DFT results

Calculations on MnRh2Pt in P4/mmm with DFT-r2SCAN yield a mean atomic volume of 14 Å³/atom.

With DFT-r2SCAN, we obtain for Sc2GaC in C2/c a mean atomic volume of 17 Å³/atom.